Sb2Si3S6 (P-1, triclinic) was studied in an optimally tuned hybrid with spin-orbit coupling, where its theoretical band gap equals 1.66 eV. Within r²SCAN+U, Cu2SiO4 (P4_2/mcm, tetragonal) is found to have a theoretical direct band gap of 2.25 eV. Mn2WO5 (C2/c) was studied in r²SCAN+U, where its density equals 6.46 g cm⁻³ and its energy above the convex hull of competing phases equals 51 meV/atom. Within r²SCAN+rVV10, Ge2MoO7 (P2_1, monoclinic) is found to have a density of 5.64 g cm⁻³, an energy above the convex hull of competing phases of 50 meV/atom and an energy of cohesion of 5.34 eV/atom. Within r2SCAN meta-GGA, CuMnZr3As4 (P6_3mc, hexagonal) is found to have an incompressibility of 111 GPa. Ba3O4 (C2/m, monoclinic) was studied in r2SCAN meta-GGA, where its formation energy from the elements equals -2.47 eV/atom. Al3NiCo (P-4c2, tetragonal) was studied in r2SCAN meta-GGA (remark: the magnetic order is undecided), where its net magnetization equals 0.05 μ_B/atom. Within derived from diffusion Monte Carlo on cohesion (with LDA's fixed nodes) and from the RPA on formation and cohesion (on r²SCAN's orbitals), NaI (sodium iodide) (P6_3/mmc, hexagonal) is found to have a RPA underestimate of E_coh of 0.09 eV/atom. NbRuGaO6 (P2/c, monoclinic) was studied in r2SCAN meta-GGA, where its net magnetization equals 0.00 μ_B/atom. Co2PrAs2 (I4/mmm, tetragonal) was studied in r2SCAN meta-GGA, where its density equals 8.08 g cm⁻³, its energy above the convex hull of competing phases equals 65 meV/atom and its density of states at the Fermi energy equals 0.42 per eV per atom. ZrZn2O4 (P4_122, tetragonal) was studied in r2SCAN meta-GGA, where its net magnetization equals 0.00 μ_B/atom. BaZrF6 (barium fluorozirconate) (Fm-3m, cubic) was studied in HSE06 hybrid DFT, where its theoretical direct band gap equals 9.16 eV. Within r²SCAN+rVV10, SnCrSrAs2 (R-3m, rhombohedral) (remark: the magnetic order is undecided) is found to have a net magnetization of 0.80 μ_B/atom. Sn2GeAs4 (C2/m, monoclinic) (spin-restricted) was studied in r²SCAN+rVV10, where its V/N equals 27.8 Å³/atom. Within r2SCAN meta-GGA, FrRb2As (Fm-3m) is found to have an incompressibility of 15 GPa. Pt3RhCo4 (R-3m, rhombohedral) was studied in r2SCAN meta-GGA, where its density equals 14.51 g cm⁻³, its energy above the convex hull of competing phases equals 74 meV/atom, its energy of cohesion equals 5.22 eV/atom and its density of states at the Fermi energy equals 0.79 per eV per atom. Within G0W0@r²SCAN, C5H5N3S3 (C2/c, monoclinic) is found to have a theoretical minimum direct gap minus fundamental gap from G0W0, excluding exciton binding of 0.07 eV. Within DFT-LDA, Sn13Fe4Ca3 (Pm-3n, cubic) is found to have a shear modulus of 40 GPa and an elastic modulus (E) of 103 GPa. Within r2SCAN meta-GGA, ScTi4Mn2 (R-3m) is found to have a formation energy from the elements of -0.01 eV/atom. HfCoS3 (P2_1/m, monoclinic) was studied in r²SCAN+rVV10, where its formation energy from the elements equals -1.25 eV/atom. Within r2SCAN meta-GGA, the (310) surface of TiRe (Pm-3m) is found to have a γ_surf of 3.03 J/m^2. Ca2Au2O3 (Pmma) was studied in r2SCAN meta-GGA, where its theoretical band gap equals 1.01 eV. Within r2SCAN meta-GGA, Sr-åkermanite (distrontium magnesium disilicate) (P-42_1m, tetragonal) is found to have a net magnetization of 0.00 μ_B/atom. Within r2SCAN meta-GGA, Pd3TiSi3 (P2_1/m, monoclinic) (spin-restricted) is found to have a formation energy from the elements of -0.60 eV/atom.